| Crystal | System | Theory | Net spin on all the As atoms [electrons] | Net spin on all the Ga atoms [electrons] | Net spin on all the P atoms [electrons] |
|---|---|---|---|---|---|
| AsGa | P_Ga, S = 1/2 center, net charge +1, symmetry ~C3v | DD-PBE0 on HSE06 geometries | 0.70 | 0.20 | 0.10 |